Calculated properties

| Formula | Symmetry | Case | Method | Remark | Surface energy [J/m²] | experiment |
|---|---|---|---|---|---|---|
| (0 0 1)-oriented monoclinic ZrO2 surface | - | 8.0 Å film | DFT (PBE) | doubtful: the cells may differ in a second way, such as a distortion that only some of them made, so their differences needn't come from the stated change | 1.13 | ZrO2 (monoclinic, P21/c): mean surface energy = 1.9 J/m² (surface enthalpy, derived from experimental data) |
| (11-20)-oriented ordered ZnSe0.8Te0.2 surface | R3m, No. 160 | 6.0 Å film | SCAN | doubtful: it includes the strain energy of another functional's geometry | 0.41 | - |
| (11-20)-oriented YAl3N4 surface | P3m1, No. 156 | 4.9 Å film | DFT (PBEsol) | doubtful: it includes the strain energy of another functional's geometry | 1.69 | - |
| (11-20)-oriented CuInSSe surface | P3m1, No. 156 | 8.0 Å film | PET-OMAD-S (machine-learned potential) | - | 0.29 | - |